hydroxylated monoclinic ZrO2(-111) surface (4.5 bridging OH/nm²), N atom (in C9H17N2O3Zr; bonded to 2 C and Zr, and to Zr of the surface; one of 2 alike) of the adsorbed product of the step O-Zr(C5H5)(NMe2)2* + O3 → O-Zr(NMe2)2(C5H5O3)* (earlier: ZrCp(NMe2)3 binds at O-H and loses NMe2 as HNMe2), 0.75 nm⁻² coverage; r²SCAN on r²SCAN+rVV10 geometries (remark: the product may have lower forms); ground-state partial charge on N from Bader analysis -1.30 e; atoms-in-molecules (AIM) charge on N with the core vacancy present and its charge counted -1.22 e; ΔN_Bader of the adsorbate (core-hole state minus ground state, overestimates charge transfer) 0.23; difference between the highest and lowest initial-state N 1s shifts of like atoms 0.06 eV
TiN(001)/a-ZrO2/TiN(001) MIM structure, N atom (bonded to 5 Ti at 2.13 to 2.21 Å and 1 Zr at 2.25 Å; in the electrode's outer plane) in a stack; r²SCAN (remark: one small model of the interface; the stack has a lower, rebuilt form); Bader partial charge q of nitrogen (ground state) -1.84 e
bare AlN(10-10) surface, surface N atom (bonded to 3 Al, and to Hf of the adsorbate; level with the adsorbate-free surface's top heavy atom) beside the adsorbed product of the step Hf(NMe2)4 → Hf(NMe2)3* + NMe2*, 1.08 nm⁻² coverage; r²SCAN on r²SCAN+rVV10 geometries (remark: the product may have lower forms); ground-state partial charge on N from Bader analysis -2.19 e; atoms-in-molecules (AIM) charge on N with the core vacancy present and its charge counted -1.66 e
α-cristobalite SiO2(101) with 2.4 OSiMe3 and 2.4 OH per nm², N atom (in C2H6N; bonded to 2 C, and to C of the surface) of reacted Sn(NMe2)4 (split into C4H12N2Sn (with no bond to the surface), C2H6N (on Si) and C3H9N (with CH3 from the slab, with no bond to the surface)), coverage 0.61 per nm²; r²SCAN on r²SCAN+rVV10 geometries (remark: one of several forms of this termination; other products may be lower); ground-state partial charge on N from Bader analysis -1.15 e; atoms-in-molecules (AIM) charge on N with the core vacancy present and its charge counted -1.16 e; ΔN_Bader of the adsorbate (core-hole state minus ground state, overestimates charge transfer) 0.35
pristine ruthenium (0001) substrate, N atom (in C6H14N; bonded to 2 C, and to Ru of the surface) of the adsorbed product of the step SiH3(NiPr2) → SiH3* + NiPr2*, 0.99 nm⁻² coverage; r²SCAN on r²SCAN+rVV10 geometries (remark: the product may have lower forms); ground-state partial charge on N from Bader analysis -1.05 e; atoms-in-molecules (AIM) charge on N with the core vacancy present and its charge counted -1.11 e; ΔN_Bader of the adsorbate (core-hole state minus ground state, overestimates charge transfer) 0.76
beta-silicon nitride (P63/m), N self-interstitial (N_i), -1 charge state, on the nitrogen site with 3 silicon neighbors between 1.73 and 1.74 Å; r²SCAN; net Bader charge of one nitrogen atom located 2.5 Å from the centre of the defect -2.29 e; net Bader charge of one silicon atom located 2.6 Å from the centre of the defect 3.08 e; average net Bader charge of 3 nitrogen atoms at a distance of 2.7 Å from the defect centre -2.31 e; net Bader charge of one nitrogen atom located 2.8 Å from the centre of the defect -2.31 e; net Bader charge of one silicon atom located 2.9 Å from the centre of the defect 3.08 e; net Bader charge of one nitrogen atom located 3.0 Å from the centre of the defect -2.30 e
α-gallium nitride, substitutional P on the Ga site (PGa), charge +2, atom: N with 1 P at 1.69 Å and 3 Ga at 2.07 to 2.08 Å, 1.7 Å from the defect; r²SCAN; ground-state q_Bader(N) -1.83 e; Bader charge difference Δq of N (defective minus pristine crystal) -0.22 e
monoclinic IGZO (InGaZnO4) (P2/m), F–N complex (FO–NO), Ga and Zn ordered in rows, charge 0, on the O site with 2 Ga at 1.88 to 2.15 Å and 2 Zn at 1.97 Å and the O site with 2 Ga at 1.89 to 1.90 Å and 2 Zn at 1.99 to 2.34 Å, atom: N with 2 Ga at 1.86 to 1.90 Å and 2 Zn at 1.96 to 2.02 Å, part of the defect; r²SCAN; ground-state q_Bader(N) -1.55 e